Computed values

## Ti₂Si (space group I4/mcm)
DFT (r2SCAN) results
computed bandgap energy: 0.00 eV

## Fm-3m Co2FeAl(110) on P-42m AgIn5Se8(001)
r2SCAN+rVV10 results
remark: this method failed a lab check: work of separation
W_sep: 1.56 J/m2